amorphous InGaZnO4 (cooled at 3 K/ps), In atom (with a share of the trapped electrons; neighbours O at 2.12, 2.19, 2.20, 2.28 and 2.28 Å; nearest metal In at 2.96 Å; 2.07 Å from the defect) at an O vacancy holding one H (charge -1; as H on metal; the missing O was bonded to 3 In; nearest metals In at 1.6 Å, In at 2.1 Å, In at 2.2 Å, Ga at 2.9 Å and Ga at 3.5 Å) / LAK on r²SCAN geometries (remark: such values missed their lab check, which had only other elements; a learned potential made the glass; metals trap two of the electrons, and in HSE06 such forms are almost never as stable as charge +1) / C_Q(¹¹⁵In): 139 MHz / quadrupolar asymmetry: 0.19